Task: estimate the r2SCAN meta-GGA result for one Cl atom captured by the Ti monovacancy in orthorhombic TiSi₂ (space group Cmcm, No. 63) (Cl adjacent to 8 Si).
Answer: minimum Cl-Si distance 2.38 Å and off-centre distance of chlorine from the closest ideal titanium site (vacated) 0.82 Å